## tetragonal Br2 In2 O5 Ra3 (I4/mmm)
DFT-r2SCAN results
splitting of the top two valence bands: 0.00 eV

## La2Pt3AuGe4 (P-4m2)
DFT-r2SCAN results
number of electrons in occupied 5d states per La atom: 2.2
normalized first moment of the occupied La 5d projected density of states about EF: -2.74 eV
number of electrons in occupied 4f states per La atom: 0.2
normalized first moment of the occupied La 4f projected density of states about EF: -2.07 eV
number of electrons in occupied 5d states per Pt atom: 8.9
normalized first moment of the occupied Pt 5d projected density of states about EF: -3.86 eV

## tetragonal Bi1 In1 Pt2 Ti2 (I-42d)
DFT-r2SCAN results
mean Bader atomic volume of titanium: 11.6 Å³
mean Bader atomic volume of platinum: 27.0 Å³
mean Bader atomic volume of indium: 20.1 Å³
mean Bader atomic volume of bismuth: 25.7 Å³

## Ba3Cu2Si4 (C2/m)
DFT-r2SCAN results
EFG Vzz (Cu): 6.43 ×10²¹ V/m²
η of the EFG at Cu: 0.29
absolute value of eQV_zz/h at the copper nucleus: 34.2 MHz
highest Cu NQR frequency: 17.3 MHz

## IrPCl2 (P3m1)
r2SCAN+rVV10 results
shortest P–Cl distance: 2.02 Å
shortest Ir–P distance: 2.25 Å
shortest Ir–Cl distance: 2.59 Å

## monoclinic Ir3 Sc5 (C2/m)
DFT-r2SCAN results
ρ × λ (worst axis): 42.0 ×10⁻¹⁶ Ω m²

## Li2CeBiS4 (P2/m)
DFT-r2SCAN results
number of electrons in occupied 3p states per S atom: 4.8
occupied S 3p band center relative to the valence band maximum: -3.37 eV

## AgAuGa2Te4 (I-4)
DFT-HSE06 results
calculated direct band gap: 0.75 eV
bandgap calculated with spin–orbit coupling (SOC): 0.54 eV
calculated minimum direct band gap with spin-orbit coupling: 0.54 eV

## monoclinic ordered RhSn0.5Si0.5 (P2_1/c)
DFT-r2SCAN results
CIELAB lightness L*: 74
CIELAB a*: -1
CIELAB b*: 1
C*ab: 1

## tetragonal Ga1 Rh1 Ru1 Ta1 (I-4m2), 99Ru Mössbauer spectrum
DFT-r2SCAN results
isomer shift at Ru nuclei with respect to a metallic Ru absorber: -0.30 mm/s
Ru quadrupole coupling constant: 0.20 mm/s
EFG Vzz (Ru): 2.64 ×10²¹ V/m²
η of the EFG at Ru: 0.00

## monoclinic Bi1 Ni2 Sb1 Sc2 (Pm)
DFT-r2SCAN results
shear modulus G: 67.3 GPa
modulus of elasticity in tension: 167 GPa
Poisson's ratio σ: 0.24
mass density: 7.71 g cm⁻³
bulk modulus (K): 106 GPa
Ranganathan–Ostoja-Starzewski anisotropy index: 0.02

## tetragonal Br7 Ca2 Cs1 Li2 (I4/mmm)
r2SCAN+rVV10 results
splitting of the top two valence bands: 0.00 eV

## triclinic Ta9 Te8 (P1)
DFT-r2SCAN results
partial DOS of Ta 5d states at EF per eV and Ta atom: 0.56
partial DOS of Te 5s states at EF per eV and Te atom: 0.008
partial DOS of Te 5p states at EF per eV and Te atom: 0.14

## trigonal Na14 S9 Zn2 (P-3)
DFT-r2SCAN results
average volume per atom: 23.1 Å3/atom

## Co24Pt5 (I-43m)
DFT-r2SCAN results
partial DOS of Co 3d states at EF per eV and Co atom: 0.85
partial DOS of Pt 5d states at EF per eV and Pt atom: 0.46

## tetragonal Al1 In4 Sr2 Zn3 (P-4m2)
DFT-r2SCAN results
real part of the dielectric constant at a wavelength of 633 nm: -4.3
Im(ε) at 633 nm: 26